DFT results

## rock-salt hafnium monocarbide (space group Fm-3m), Ir incorporated on the Hf sublattice, 1-in-16 replacement
HSE results
average DOS within approximately ±0.4 eV of the Fermi level: 0.186 states/eV per atom

## tetragonal AsNpS (space group P4/nmm)
r²SCAN results
average DOS within approximately ±0.4 eV of the Fermi level: 0.706 states/eV per atom
DOS spin polarization near EF: 66.30 %
highest spin moment of any atom: 3.653 μB